DFT results

PBE0-D3(BJ) run on gas-phase reaction Ru(CO)4(PF3) → Ru(CO)3(PF3) + CO (remark: this method missed its lab check) finished: ΔH_diss(298 K) of the bond = 153.4 kJ/mol, reaction entropy at a temperature of 298 K and a pressure of 1 bar = 149 J/(mol K)
ωB97M-V//PBE0-D3(BJ) run on the gas-phase reaction Mo(OH)6 → Mo(OH)5 + OH (remark: not checked against measurements) finished: ΔH_diss(298 K) of the bond = 199.5 kJ/mol, ΔG (298 K, 1 bar) = 144 kJ/mol, ΔG (500 K, 1 bar) = 108 kJ/mol, ΔG (700 K, 1 bar) = 72 kJ/mol
ωB97M-V//PBE0-D3(BJ) run on the gas-phase reaction AgCl(CNMe) → AgCl + CNMe, CNMe: methyl isocyanide (remark: not checked against measurements) finished: ΔH_diss(298 K) of the bond = 145.6 kJ/mol, ΔG (298 K, 1 bar) = 102 kJ/mol, ΔG (500 K, 1 bar) = 71 kJ/mol, ΔG (700 K, 1 bar) = 40 kJ/mol
CCSD(T)//PBE0-D3(BJ) run on the gas-phase reaction V(NtBu)(NMe2)3 → V(NtBu)(NMe2)2 + NMe2 (remark: not checked against measurements) finished: ΔH_diss(298 K) of the bond = 308.8 kJ/mol
PBE0-D3(BJ) run on the gas-phase reaction PH2Ph → PH2 + Ph (remark: not checked against measurements; a structure keeps a stray imaginary mode) finished: ΔH_diss(298 K) of the bond = 337.0 kJ/mol, reaction entropy at a temperature of 298 K and a pressure of 1 bar = 156 J/(mol K)
CCSD(T)//PBE0-D3(BJ) run on the gas-phase reaction SnH3(NH2) → SnH3 + NH2 (remark: not checked against measurements) finished: ΔH_diss(298 K) of the bond = 309.2 kJ/mol
PBE0-D3(BJ) run on gas-phase reaction TeH(SiMe3) → TeH + SiMe3 (remark: spin-orbit coupling is treated only roughly) finished: ΔH_diss(298 K) of the bond = 280.0 kJ/mol, reaction entropy at a temperature of 298 K and a pressure of 1 bar = 142 J/(mol K)
r²SCAN-D4//PBE0-D3(BJ) run on gas-phase reaction GaCl2(dmae) → GaCl2 + dmae, dmae: 2-dimethylaminoethoxo (remark: not checked against measurements) finished: ΔH_diss(298 K) of the bond = 421.8 kJ/mol
CCSD(T)//PBE0-D3(BJ) run on gas-phase reaction ZrEt → Zr + Et (remark: not checked against measurements; a ground state's spin is unsure; spin-orbit coupling is treated only roughly) finished: ΔH_diss(298 K) of the bond = 227.0 kJ/mol
ωB97M-V//PBE0-D3(BJ) run on the gas-phase reaction Hf(iPr)(OMe)3 → Hf(OMe)3 + iPr (remark: not checked against measurements) finished: ΔH_diss(298 K) of the bond = 282.9 kJ/mol, ΔG (298 K, 1 bar) = 219 kJ/mol, ΔG (500 K, 1 bar) = 174 kJ/mol, ΔG (700 K, 1 bar) = 129 kJ/mol
ωB97M-V//PBE0-D3(BJ) run on gas-phase reaction BMe2I → BMe2 + I (remark: not checked against measurements) finished: ΔH_diss(298 K) of the bond = 352.3 kJ/mol, ΔG (298 K, 1 bar) = 313 kJ/mol, ΔG (500 K, 1 bar) = 286 kJ/mol, ΔG (700 K, 1 bar) = 258 kJ/mol
r²SCAN-D4//PBE0-D3(BJ) run on gas-phase reaction Ta(vinyl)F4 → TaF4 + vinyl (remark: not checked against measurements) finished: ΔH_diss(298 K) of the bond = 311.8 kJ/mol